Simulation summary

1. ordered Mg0.125Cd0.875O (P3m1, No. 156): r²SCAN lattice thermal conductivity κa at 300 K from r2SCAN BTE calculations 5.71 W/(m·K), lattice thermal conductivity along the b axis at 300 K (BTE, r2SCAN) 5.71 W/(m·K), c-axis phonon thermal conductivity κph at T = 300 K (Boltzmann transport equation, r²SCAN meta-GGA) 7.92 W/(m·K), thermal-conductivity-weighted median phonon mean free path at 300 K from r2SCAN BTE calculations 32.0 nm, lattice contribution to the thermal conductivity at 300 K (directional average, single isotope per element, r2SCAN + BTE) 6.62 W/(m·K), four-phonon contribution to the total scattering rate of heat-carrying phonons at 300 K (BTE, r2SCAN) 17.0 %
2. beta-InSe: r2SCAN+rVV10 total magnetic moment per atom 0.00 μB per atom
3. C40 VSi2, gap: HSE06, wavelength: 365, period: 100, width: 30, height: 150: r2SCAN, with independent particles refractive index n of the film at 365 nm 3.98, extinction coefficient k of the film at 365 nm 1.82
4. thortveitite (Sc2Si2O7): HSE06 optical permittivity ε_opt 3.16, frequency of the lowest Γ-point optical mode 144 1/cm, maximum phonon frequency ω_max at Γ (with NAC) 1232 1/cm
5. PrCa2Si4 (Immm, No. 71): r²SCAN density 3.55 g/cc, E_hull (compound itself excluded from the hull) 8 meV atom⁻¹, Fermi-level density of states 0.38 per eV per atom
6. CoGe2 (Cmce, No. 64): r²SCAN phonon-limited resistivity at 300 K along the most conductive direction (r2SCAN, with any spin-orbit correction) 12.64 μΩ cm
7. Al3O7P (R3m, No. 160): DD-r2SCANH calculated energy gap 9.69 eV
8. AlGa2Y6 (Immm, No. 71): r2SCAN, for the best-conducting or the mean polarisation (remark: above a zero of ε1 at 0.20 eV that is too damped to count) energy of the first plasmon for the polarisation of highest conductivity or averaged over polarisations 12.93 eV
9. CuGd3O6 (P-1, No. 2): PBEsol volume 13.1 Å^3/atom
10. Pd4Ag3 (Immm): revTPSS density 11.57 g/cc, Fermi-level density of states 0.60 per eV per atom
11. Ba5Te3I3 (101) (C2/m, No. 12): r²SCAN vacuum work function 2.07 eV
12. wolframite NbInO4: r²SCAN density 6.22 g/cc, E_hull (compound itself excluded from the hull) -54 meV atom⁻¹, energy of cohesion 5.88 eV/atom
13. ZnTi2N (P63/mmc, No. 194): r2SCAN, with independent particles extinction coefficient k of the film at 365 nm 2.42, refractive index n of the film at 365 nm 1.95
14. CuZn3InS5 (C2221), temperature: 300, grain: 20: HSE06 HSE06 κph(300 K) along the crystallographic c axis from the Peierls–Boltzmann equation 13.67 W/(m·K)
15. ZrSc4N5 (I4/m, No. 87), spin-orbit: if heavy: phonons alone in r2SCAN, at 300 K intrinsic (phonon-limited) resistivity ρ at 300 K 11.82 μΩ cm, electronic mean free path ℓ at T = 300 K from r²SCAN, with any spin–orbit coupling correction included 17.2 nm
16. ordered MgSe0.5S0.5 (Pna21, No. 33), temperature: 300: Boltzmann equation in r2SCAN BTE-calculated mean phonon thermal conductivity κph at 300 K using the r²SCAN functional 11.10 W/(m·K), smallest principal value of the lattice thermal conductivity tensor at 300 K from the Boltzmann transport equation with r²SCAN 10.56 W/(m·K), κL anisotropy (max/min) at 300 K from the r²SCAN phonon BTE 1.14, mean fractional phonon linewidth at T = 300 K from r²SCAN Boltzmann transport calculations 0.79 %, fraction of the phonon thermal conductivity carried by interband tunneling at 300 K (r2SCAN BTE) 1.36 %